Simulation summary

Task: estimate the MACE-MPA-0 (machine-learned potential) result for VRuRhZn (space group F-43m, no. 216).
Answer: Voigt–Reuss–Hill shear modulus 71.65 GPa, Young's modulus (Voigt–Reuss–Hill average) 193.9 GPa, elastic tensor component C11 274.4 GPa, elastic tensor component C12 193.2 GPa, elastic tensor component C44 104.8 GPa and ν_H 0.353

Q: What does PBEsol give for InCdAs2 (space group P2/m)?
A: The electronic DOS in a window of about ±0.2 eV centered on the Fermi energy is 0.408 states/eV per atom, the average v_F is 7.355 10⁵ m/s, the polarization-averaged intraband plasma energy is 6.163 eV and the directionally averaged resistivity–mean free path product is 12.77 10⁻¹⁶ Ω m².

Q: What does r2SCAN give for tantalum hemicarbide (Ta2C) (space group P-31m, no. 162)?
A: The lowest q = 0 optical phonon frequency ν_opt (minus sign if imaginary) is 115.3 cm-1.

Q: What does r2SCAN give for CaAl2SnO6 (space group R3, no. 146)?
A: The Voigt–Reuss–Hill shear modulus is 101.6 GPa, the Young's modulus (Voigt–Reuss–Hill average) is 255.7 GPa, the elastic tensor component C11 is 371.8 GPa, the elastic tensor component C12 is 150.0 GPa and the elastic tensor component C13 is 78.09 GPa.